r2SCAN gives Hf2VAl3 [R-3m] a bulk modulus of 128 GPa. r2SCAN predicts that the (110) Sc3Si surface [P42/n] has a work function of 3.08 eV. GW (G0W0@r2SCAN) predicts that Cd2GeS4 [I-42m] (start: r²SCAN) has a calculated band gap of 3.40 eV. r2SCAN gives Hf2Ge [I4/mcm] an elongation of the equilibrium shape of 1, a flatness of the equilibrium shape of 1.06, a mean surface energy of the equilibrium shape of 2.115 J/m², a formation energy of a 5 nm particle of -0.412 eV per atom and a sphericity of the equilibrium shape of 0.96. r2SCAN+rVV10, averaged at 300 K gives Li2CdGeO4 [Pmn21] a mean hole mass of 2.62 mₑ. r2SCAN predicts that Ag24ReP23S24 [Cm] (remark: the magnetic order is undecided) has a magnetic moment of 0.03 μB/atom. r2SCAN+rVV10 gives chalcopyrite AgAlSe2 a density of 5.01 g/cm³, an energy above competing phases of -39 meV/atom and a cohesive energy of 3.79 eV/atom. In the lab, it shows a density of 5.07 g/cm³ (chalcopyrite, X-ray). r2SCAN predicts that an interstitial nitrogen atom (N_i) in MoZn7 [Fm-3m] (remark: sensitive to the k-mesh) has a binding energy of one added N atom of -1.01 eV. r2SCAN gives the (10-17) Hf5Sn2 surface [P-3m1] a work function of 4.12 eV. r2SCAN linear response predicts that Heusler Co2MnGe (transition: Curie) has a mean-field Curie temperature by linear response of 1327 K, a Curie-Weiss temperature by linear response of 1122 K, a magnon bandwidth by linear response of 660 meV and a spin-wave stiffness by linear response of 717 meV Å². In experiments on Co2MnGe (Fm-3m), the spin-wave stiffness is 380 meV Å² (film, 298 K, Brillouin light scattering). r2SCAN gives Zr2B [P-6m2] a volume of 16.9 Å³/atom. r2SCAN predicts that HfTiTa2B4 [Pmm2] has a density of 11.44 g/cm³, an energy above competing phases of 27 meV/atom, a cohesive energy of 7.32 eV/atom and a states at Fermi level of 0.41 per eV per atom.